Crystal & Case & Method & Combined contribution of all iron atoms to the net spin magnetisation [electrons] & Combined contribution of all gallium atoms to the net spin magnetisation [electrons] & Combined contribution of all nitrogen atoms to the net spin magnetisation [electrons] & Combined contribution of all sulfur atoms to the net spin magnetisation [electrons] \\
\hline
hexagonal GaN & S-Fe pair (S$_{N}$–Fe$_{Ga}$), charge 0, spin 2, about Cs symmetry & DD-PBE0 on HSE06 geometries & 3.53 & 0.09 & 0.33 & 0.06 \\